| compound | case | method | remark | result |
|---|---|---|---|---|
| polar orthorhombic (Pca21) HfO2 with Sc on 12.5% of the cation sites and compensating vacancies on 3.12% of the O sites | film orientation (111), biaxial strain +2%, one Hf28Sc4O62 SQS, switching path: uniform, via tetragonal | PBEsol | not checked against measurements; the tetragonal structure is distorted | ferroelectric switching barrier 37.7 meV per formula unit; ΔE between final and initial polarization states, E_final − E_initial, with dopants kept on their original sites 15.7 meV per formula unit; spontaneous polarization Ps (half the switched charge along c) 42.4 μC cm⁻² |
| Mg and W co-doped wurtzite GaN (37.5% and 12.5% of cation sites, respectively) | σ = 0, Ga24Mg18W6N48 SQS (one configuration), homogeneous P reversal, wurtzite → h-BN-like → inverted wurtzite | PBEsol | not checked against measurements; an electronic state is unsure | ferroelectric switching barrier 107.8 meV per formula unit; ΔE between final and initial polarization states, E_final − E_initial, with dopants kept on their original sites 16.7 meV per formula unit |